* ZrTiO4, (110) film, about 7 Å thick ({100} on the underlying tetragonal axes): MS-B86bl electron affinity χ 4.43 eV